rhombohedral In$_{4}$SnS$_{8}$ (indium tin sulfide) in R3m, No. 160; HSE; calculated bandgap: 1.28 eV [measured: In4SnS8 (cubic, Fd-3m): optical gap 2.08 eV (powder, 298 K, diffuse reflectance Tauc plot)]
tetragonal Sr$_{2}$MnRuO$_{6}$ (strontium manganese ruthenium oxide) in P4/mcc, No. 124; r2SCAN+U; formation energy: -2.34 eV/atom
cubic Fr$_{2}$RbCoF$_{6}$ (francium rubidium cobalt fluoride) in Fm-3m, No. 225; r2SCAN+U (remark: the magnetic order is undecided); net spin moment: 0.00 μ_B/atom
tetragonal LiFeO$_{2}$ (lithium iron oxide) in I-42d, No. 122; GGA-PBE; net spin moment: 0.00 μ_B/atom
hexagonal Se1 Ta1 Te1 in P6$_{3}$mc, No. 186; optB86b-vdW; mass density: 8.87 g/cm3; E$_{hull}$ (compound itself excluded from the hull): 30 meV atom⁻¹; DOS(E$_{F}$): 0.97 per eV per atom
orthorhombic Br3 Cs1 Ge1 in Pmn2$_{1}$, No. 31; r2SCAN+rVV10; net spin moment: 0.00 μ_B/atom
elpasolite Cs$_{2}$KGaF$_{6}$; r2SCAN+rVV10; net spin moment: 0.00 μ_B/atom
orthorhombic CuZnMnO$_{4}$ (copper zinc manganese oxide) in Imma, No. 74; r2SCAN+U; mass density: 5.72 g/cm3
trigonal SrMn$_{2}$P$_{2}$ (strontium manganese phosphide) in P-3m1, No. 164; r²SCAN; cell volume per atom: 21.1 A^3/atom
tetragonal Be$_{2}$AlF$_{7}$ (beryllium aluminum fluoride) in P-4m2, No. 115; r²SCAN; formation energy: -3.58 eV/atom
monoclinic Mg3 S1 Se1 Te1 in Cc, No. 9; r²SCAN; calculated bandgap: 3.31 eV
triclinic ordered AgTe$_{0.5}$S$_{1.5}$ in P-1, No. 2; r2SCAN+rVV10; formation energy: -0.06 eV/atom